Simulation summary

Compound  Symmetry  Functional  Result
In2Ag7Ba3  R-3m  DFT-PBEsol  elastic stiffness coefficient c33 96.19 GPa; elastic stiffness coefficient c44 21.05 GPa; Poisson's ratio (Voigt–Reuss–Hill average) 0.354; v_L (polycrystal) 3.020 km/s; speed of sound (shear waves, polycrystal) 1.435 km/s; elastic Debye temperature θ_D 166.0 K
Ru5Mo3  P-6m2  DFT-PBEsol  elastic stiffness coefficient c33 584.3 GPa; elastic stiffness coefficient c44 140.1 GPa; Poisson's ratio (Voigt–Reuss–Hill average) 0.296; v_L (polycrystal) 6.594 km/s; speed of sound (shear waves, polycrystal) 3.548 km/s; elastic Debye temperature θ_D 488.6 K
Co3VZr2  R-3m  DFT-HSE06  elastic stiffness coefficient c33 371.4 GPa; elastic stiffness coefficient c44 46.80 GPa; Poisson's ratio (Voigt–Reuss–Hill average) 0.304; v_L (polycrystal) 6.072 km/s; speed of sound (shear waves, polycrystal) 3.220 km/s; elastic Debye temperature θ_D 445.3 K
TiTa2Sr3O9  P-3m1  HISS  elastic stiffness coefficient c33 312.9 GPa; elastic stiffness coefficient c44 123.1 GPa; Poisson's ratio (Voigt–Reuss–Hill average) 0.281